Simulation summary

r²SCAN predicts that MnTiF<sub>6</sub> (manganese(II) hexafluorotitanate) (Fm-3m) (-2% uniaxial strain along [111]) has a lowest optical-branch frequency at the BZ center (negative for an imaginary mode) of -45.01 cm-1.
optB88-vdW predicts that AgLi<sub>2</sub>SbS<sub>4</sub> (I-42m) has a cell volume per atom of 22.5 A^3/atom.
HSE predicts that AlCuCa (P4/nmm) has a lowest optical-branch frequency at the BZ center (negative for an imaginary mode) of 114.0 cm-1.
HSE predicts that WCs<sub>2</sub>O<sub>2</sub>S<sub>2</sub> (C2/c) has a calculated density of 4.210 g/cm3, an average nearest-neighbor distance ⟨d<sub>NN</sub>⟩ of 2.280 Å, an a-axis length of 12.40 Å, a cell parameter along the b axis of 7.726 Å, a c lattice constant of 10.73 Å and a lattice angle β of the conventional cell of 123.1 deg.
r²SCAN gives stannite SnHgCu<sub>2</sub>Se<sub>4</sub> (I-42m) (+0.5% uniaxial strain along [110]) a strain energy per atom of 0.114 meV atom⁻¹ and a uniaxial stress σ (positive in tension) of 0.300 GPa.
GGA-PBEsol gives Zr<sub>2</sub>MgO<sub>5</sub> (Cmcm) (remark: doubtful: two programs disagree under PBEsol) a heat of formation of -3.28 eV per atom.
HSE predicts that CuLiSc<sub>2</sub>O<sub>4</sub> (R-3m) (2 + 2 superlattice) has a calculated density of 3.672 g/cm3, an average nearest-neighbor distance ⟨d<sub>NN</sub>⟩ of 1.880 Å, an a-axis length of 3.213 Å, a c lattice constant of 68.08 Å, a mean Cu–neighbor distance (2 nearest neighbors) of 1.838 Å and a mean Li–neighbor distance (2 nearest neighbors) of 1.762 Å.
GGA-PBEsol predicts that Co<sub>2</sub>RuW (I-4m2) has an elastic constant C<sub>12</sub> of 243.7 GPa, an elastic constant C<sub>13</sub> of 234.5 GPa, an elastic constant C<sub>33</sub> of 396.4 GPa, an elastic constant C<sub>44</sub> of 169.3 GPa, a highest spin magnetic moment among all atomic sites of 0.895 Bohr magnetons and a Hill-averaged Poisson ratio of 0.303.
MACE-MPA-0 (machine-learned potential) gives RhMo<sub>4</sub> (R-3m) a lowest optical-branch frequency at the BZ center (negative for an imaginary mode) of 20.36 cm-1.
MACE-MPA-0+D3(BJ) (machine-learned potential) predicts that AlGaSeS (P3m1) has a maximum zone-centre vibrational frequency of the computational cell of 421.4 cm-1.
r²SCAN predicts that AgLa<sub>2</sub>F<sub>8</sub> (C2/m) (remark: without LO-TO splitting) has a top zone-centre optical mode of 451 cm-1.
GGA-PBEsol predicts that SiTiN<sub>2</sub>O (I4mm) has a heat of formation of -1.62 eV per atom.